DFT results

Q: What does r2SCAN+rVV10 give for the reaction As-As + HF → As-F + H-As of one molecule with one As-As bond in a-As2Se3 (at one 2.57 Å bond picked for a low product, with the attacked As bonded to 2 Se and 1 As, and the leaving As to 2 Se and 1 As at angles of 97° and 98° to the bond, in the product) (remark: a learned potential made the glass)?
A: The r(As_attacked···As_leaving) is 3.94 Å, the As–F_mol distance at the attacked As is 1.84 Å, the internuclear distance r from the transferred H to the F of the attacking molecule is 4.39 Å and the leaving As–transferred H separation is 1.53 Å.